We ran HSE06 on TaVCu₆Zn₄ (I4/mmm) (at 20 GPa) (remark: doubtful: it relaxed to a cell whose proportions differ from the given one's by over 8%) and found that its average DOS within approximately ±0.4 eV of the Fermi level is 0.325 states/eV per atom.